First-principles data

Formula & Symmetry & System & Theory & Energy relative to the unstrained cell [meV/atom] & Mean in-plane stress, positive in tension [GPa] \\
\hline
Hf2STe3 & C2/m & +2% biaxial strain in the (100) plane & r2SCAN+D3(BJ) & 6.667 & 1.870 \\